| Formula | Symmetry | Case | Method | Mean surface energy [J/m²] | Mean tensile surface stress averaged over directions [N/m] |
|---|---|---|---|---|---|
| NiCr3(SO4)6 | R3 | (0001) surface, ending in Cr over 3 O and, on the other side, ending in Ni over 3 O | DFT-r2SCAN | 0.95 | -0.4 |